First-principles data

We ran rev-vdW-DF2//r²SCAN+rVV10 on the reaction [C2H3O2]* + Hf(NMe2)4 → NMe2* + [C2H3O2]Hf(NMe2)3 (Hf(NMe2)4 = tetrakis(dimethylamido)hafnium) at a full inhibitor layer of acetic acid (bound by AcOH + OH* → C2H3O2* + H2O; 3.4 per nm²) on a-SiO2 with a surface OH coverage of 4.1 per nm² (1.45 nm² cell) (remark: not checked against measurements; one patch of a glass that a learned potential made; the slab has a lower form) and found that its reaction energy with the products still adsorbed, referenced to the separated reactants is -1.56 eV and its reaction energy from the separated reactants to the separated products is -0.70 eV.